{"compound": "SnO2", "space_group": "I4/m", "system": "(100) surface, 5.3 Å film", "observed": "bulk SnO2 (P42/mnm): band gap = 3.6 eV (bulk)", "method": "PBEsol", "computed energy gap [eV]": 0.25}